DFT results

According to HISS, palladium replacing gallium in wurtzite gallium(III) nitride (No. 186) (μ_tot(q = -1) = 2 μB, μ_tot(q = -2) = 1 μB) (remark: such values missed their lab check) has a Franck–Condon energy E_FC in final charge state -1, from the ground-state geometry of initial charge state -2 of 0.61 eV, a Huang–Rhys factor for lattice relaxation after the charge-state change -2 → -1, evaluated in charge state -1 of 11, an effective vibrational energy ħΩ of the charge -1 state along the -1/-2 configuration coordinate of 49 meV, a Franck–Condon energy E_FC in final charge state -2, from the ground-state geometry of initial charge state -1 of 0.60 eV, a Huang–Rhys factor for lattice relaxation after the charge-state change -1 → -2, evaluated in charge state -2 of 12 and an effective vibrational energy ħΩ of the charge -2 state along the -1/-2 configuration coordinate of 45 meV. According to PBEsol on HSE06 geometries, a germanium–arsenic defect pair (Ge_Si–As_Si) in quartz (silicon dioxide) (No. 154) (charge 0, spin 1/2, about C1 symmetry, nucleus: Ge with 4 O at 1.71 to 1.75 Å, part of the defect, 3.0 Å from the atom with the most spin) (remark: this charge is never the stable one) has a nuclear quadrupole coupling constant C_Q of ⁷³Ge of -11.0 MHz and an integrated spin magnetization in the atom's Voronoi volume of 0.000 electrons. According to RPBE-D3//r2SCAN+rVV10, hexafluoroacetylacetone (enol) adsorbed on Si0.5Ge0.5(100)-(2×1), with one H on each dimer atom (coverage 0.82 per nm², reacted: C5H3O2F6 (with H from the surface, on Si)) (remark: not checked against measurements; one random arrangement of the alloy; other products may be lower) has an E_ads for reactive adsorption from the gas phase (negative if exothermic) of -1.26 eV. According to DFT-r2SCAN, substitutional F at the O site in a-InGaZnO with In:Ga:Zn = 4:1:1 (O site originally coordinated by Ga (1.98 Å) and three In (2.11, 2.23, 2.43 Å), E_F at the CBM, referenced to ½F2 and ½O2) (remark: a learned potential made the glass; not checked against measurements; one site in one model; in a larger cell the conduction band may take its electrons; includes a lasting rearrangement of the glass) has a formation energy at charge -1 of 0.66 eV. According to HSE06 on r2SCAN geometries, a Zn atom (bonded to 4 O; 2.89 Å from the defect) at interstitial H (charge +1; as a hydroxyl; nearest metals In at 2.5 Å, In at 2.6 Å, In at 2.7 Å, Zn at 2.9 Å and Ga at 3.2 Å) in a-InGaZnO4 (low density, 4.75 g/cc) (remark: such values missed their lab check; a learned potential made the glass) has a QCC C_Q for Zn-67 of 34.2 MHz. At the scalar-relativistic LDA level, the Rb–Bi pair (neutral atoms, isolated) (lowest-energy state found, with respect to the isolated atoms) (remark: not checked against measurements; lacks spin-orbit coupling, which matters here) shows an interaction energy at a separation of 1.8 Å of 13.55 eV, an interaction energy at a separation of 2 Å of 6.180 eV, an interaction energy at a separation of 2.2 Å of 2.622 eV, an interaction energy at a separation of 2.4 Å of 0.962 eV, an interaction energy at a separation of 2.6 Å of -0.087 eV and an interaction energy at a separation of 2.8 Å of -0.715 eV. According to PBEsol on HSE06 geometries, the oxygen self-interstitial in zincite (zinc(II) oxide) (charge +1, spin 1/2, about C1 symmetry, nucleus: Zn with 4 O at 1.97 to 1.98 Å, 2.92 Å from the atom with the most spin) has a ⁶⁷Zn quadrupolar coupling constant C_Q of -2.02 MHz and an integrated spin magnetization in the atom's Voronoi volume of 0.002 electrons. At the DFT-r2SCAN level, C54 TiSi2 with W substituted on Ti sites at the (131) twin boundary (substituting on the most compressed Ti site, one solute atom per 0.73 nm², with a the shortest axis and c the longest) (remark: not checked against measurements) shows a bulk-to-segregation-site energy difference for the solute, substitutional in bulk TiSi2 as reference (negative = exothermic segregation) of 0.28 eV. At the HSE06 + Boltzmann transport with a constant mean free path level, Li2CdPb (Fm-3m) (r2SCAN structure) (remark: not checked against measurements) shows a three-axis-averaged transverse orbital Δρ/ρ(0) at Bℓ = 100 T nm (ℓ the mean free path) of 1.3 %, a three-axis-averaged transverse orbital Δρ/ρ(0) at Bℓ = 1000 T nm (ℓ the mean free path) of 40 %, an ordinary (orbital) longitudinal magnetoresistance averaged over three axes at a field–mean-free-path product of 100 T nm of 0.95 % and an ordinary (orbital) longitudinal magnetoresistance averaged over three axes at a field–mean-free-path product of 1000 T nm of 19 %. According to LAK on r2SCAN geometries, an O atom (bonded to 4 In; 2.88 Å from the defect) at an O vacancy (charge +2; the missing O was bonded to 2 In and 1 Ga; nearest metals In at 2.4 Å, Ga at 2.6 Å, Ga at 2.8 Å, In at 3.0 Å and Ga at 3.2 Å) in amorphous In-Ga-Zn oxide (In:Ga:Zn = 1:2:1) (remark: such values missed their lab check; a learned potential made the glass) has a NQCC C_Q for ¹⁷O of -2.34 MHz. At the PBE0-D3(BJ)//ωB97X-D3(BJ) level, the gas-phase dissociative electron attachment e⁻ + SiH(NMe2)3 → SiH(NMe2)2 + NMe2⁻ (remark: not checked against measurements) shows a thermodynamic threshold (T = 0 K) of 3.50 eV. According to DFT-PBEsol, wurtzite AlN with Sr on 8.33% of the cation sites and Sn on 8.33% of the cation sites (stress-free, one quasi-random Al40Sr4Sn4N48 cell, single domain) (remark: not checked against measurements) has a stiffness matrix element C11 of 302 GPa, a stiffness matrix element C12 of 123 GPa, a stiffness matrix element C13 of 105 GPa, a stiffness matrix element C33 of 292 GPa and a stiffness matrix element C44 of 87 GPa.